## NaCrSe₂ [P3̄m1], neutral selenium vacancy, 36-atom cell, from the pure elements
LDA results
remark: doubtful: it includes the strain energy of another functional's geometry
formation energy: 3.12 eV

## ordered CdS₀.₂₅Se₀.₇₅ [Pmm2], neutral interstitial fluorine atom, 32-atom cell, from the pure elements
r2SCAN results
formation energy: -1.82 eV

## Ba₃Cu₃Si₂ [R3̄m], neutral copper antisite on the silicon site, 32-atom cell, from the pure elements
r2SCAN+SOC results
remark: doubtful: it includes the strain energy of another functional's geometry
formation energy: 1.84 eV

## cubic Hf₃N₄, neutral nitrogen self-interstitial, 28-atom cell, N-rich
PBEsol results
formation energy: 4.21 eV